Within r²SCAN+rVV10, Cr3Se4 (P-3m1) is found to have a wavelength (dip in reflectance) of 520 nm and a reflectance (dip in reflectance) of 28 %. La2Pd6AlB (R-3m) was studied in r²SCAN, where its wavelength (dip in reflectance) equals 650 nm and its reflectance (dip in reflectance) equals 45 %. Ag2Zn8Al (C2/m) was studied in r²SCAN, where its wavelength (dip in reflectance) equals 400 nm and its reflectance (dip in reflectance) equals 74 %. Rb2AgCuBr4Cl2 (I4/mmm) was studied in r²SCAN+U+rVV10, where its wavelength (dip in reflectance) equals 400 nm and its reflectance (dip in reflectance) equals 2 %. Within r²SCAN+rVV10, La4YBi5 (I4/m) is found to have a wavelength (dip in reflectance) of 660 nm and a reflectance (dip in reflectance) of 38 %. Within r²SCAN+rVV10, Tl3CuTe2Se6 (C2/m) is found to have a wavelength (dip in reflectance) of 560 nm and a reflectance (dip in reflectance) of 58 %. CuPSe2 (Pnma) was studied in r²SCAN, where its wavelength (dip in reflectance) equals 500 nm and its reflectance (dip in reflectance) equals 27 %. TiWC2 (R-3m) was studied in r²SCAN, where its wavelength (dip in reflectance) equals 450 nm and its reflectance (dip in reflectance) equals 38 %. Within r²SCAN, Ca2Ag3Al4Sn (P-4m2) is found to have a wavelength (dip in reflectance) of 720 nm and a reflectance (dip in reflectance) of 44 %. HfZrRh2Cu2In2 (P-4m2) was studied in r²SCAN, where its wavelength (dip in reflectance) equals 620 nm and its reflectance (dip in reflectance) equals 35 %. Sr6MgAg5 (Immm) was studied in r²SCAN, where its wavelength (dip in reflectance) equals 600 nm and its reflectance (dip in reflectance) equals 38 %. Y4RhIn3 (P4/mmm) was studied in r²SCAN, where its wavelength (dip in reflectance) equals 570 nm and its reflectance (dip in reflectance) equals 49 %. Within r²SCAN+rVV10, AgPd2Te4 (Fd-3m) is found to have a wavelength (dip in reflectance) of 610 nm and a reflectance (dip in reflectance) of 49 %. Sc2NiRh (P4/mmm) was studied in r²SCAN, where its wavelength (dip in reflectance) equals 500 nm and its reflectance (dip in reflectance) equals 29 %. Within r²SCAN, YRh2Sn (I4/mmm) is found to have a wavelength (dip in reflectance) of 510 nm and a reflectance (dip in reflectance) of 43 %. BaRhSn2 (Cmcm) was studied in r²SCAN, where its wavelength (dip in reflectance) equals 610 nm and its reflectance (dip in reflectance) equals 36 %.